First-principles data

formula & space group & system & theory & remark & result \\
\hline
AuIn & Pm-3m & - & hybrid DFT (HSE06) & - & volume 20.8 Å³/atom \\
ordered PbS$_{0.25}$Se$_{0.5}$Te$_{0.25}$ & C2/m, #12 & - & optB88-vdW & - & formation energy -0.59 eV/atom \\
BaLuO$_6$I & P312, #149 & (0001) biaxial strain, ε = +1% & hybrid DFT (HSE06) & - & calculated smallest direct gap 4.203 eV; energy relative to the unstrained cell 2.299 meV/atom; mean in-plane stress, positive in tension 2.213 GPa \\
MgMoCl$_6$ & R$\bar{3}$, #148 & - & DFT (r2SCAN) & - & bulk modulus 30 GPa \\
ordered AlP$_{0.5}$As$_{0.25}$Sb$_{0.25}$ & R3m, #160 & - & r2SCAN+D3(BJ) & - & formation energy -0.51 eV/atom \\
Mg2Cd3S2Te3 & Imm2 & - & DFT (PBEsol) & - & electron effective mass 0.12 m_e \\
RbBrCl$_2$ & R$\bar{3}$m, #166 & - & DFT (PBEsol) & without LO-TO splitting & highest zone-center phonon 276 cm-1 \\
InAl$_2$BN$_4$ & P$\bar{4}$2m, #111 & uniaxial strain ε = +2.4% along [001] & PET-OMAD-S (machine-learned potential) & - & energy relative to the unstrained cell 3.708 meV/atom; uniaxial stress, positive in tension 5.205 GPa \\
ordered In$_{0.5}$Al$_{0.25}$Ga$_{0.25}$S & I$\bar{4}$2m, #121 & - & DFT (r2SCAN) & - & lattice constant a 7.900 Å; lattice constant c 5.868 Å; density 4.122 g/cm³; mean distance to the nearest neighbour 2.430 Å \\
YPd$_2$Al & P6$_3$/mmc, #194 & +1.12% shear, axes [11$\bar{2}$0] and [1$\bar{1}$00] & DFT (PBEsol) & - & lowest optical phonon at the zone centre (negative if imaginary) 75.74 cm⁻¹ \\
Fe$_3$GaAl$_2$ & P4/mmm, #123 & (001) biaxial strain, ε = -1.2% & AM05 & - & magnetic moment 0.35 μB/atom \\
ZnCdGeSe$_4$ & I$\bar{4}$, #82 & - & DFT (PBEsol) & - & formation energy -0.45 eV/atom \\